According to DD-RSH-CAM, Au on Zn's site in Zn4SeS3 [P-43m] (an ordered alloy) has a nearest-neighbour Au–S distance, charge state +1 of 2.36 angstrom, a distance of the Au atom from the lattice site, charge +1 of 0.29 angstrom, a nearest-neighbour Au–S distance, charge state 0 of 2.35 angstrom, a distance of the Au atom from the lattice site, charge 0 of 0.43 angstrom, a nearest-neighbour Au–S distance, charge state -1 of 2.42 angstrom and a distance of the Au atom from the lattice site, charge -1 of 0.32 angstrom. According to hybrid DFT (HSE06), Au_i in galena (PbS) [Fm-3m] has a nearest-neighbour Au–S distance, charge state +1 of 2.31 angstrom.